Computed values

With r²SCAN ΔSCF, we obtain for an In atom (with a share of the trapped electrons; neighbours O at 2.18, 2.22, 2.25, 2.25 and 2.34 Å; nearest metal In at 3.04 Å; 5.46 Å from the defect) at interstitial H (charge -1; as a hydroxyl; nearest metals Zn at 2.6 Å, Zn at 2.7 Å, In at 2.7 Å, In at 2.9 Å and Zn at 3.4 Å) in amorphous InGaZnO4 (remark: not checked against measurements; a learned potential made the glass; it may ionize in a larger cell; metals trap two of the electrons, and in HSE06 such forms are almost never as stable as charge +1; without the cell's charged background, about 0.2 eV higher per unit of positive charge) a core-level In 3d binding-energy shift (relative to its element's mean in the defect-free film) of -0.43 eV.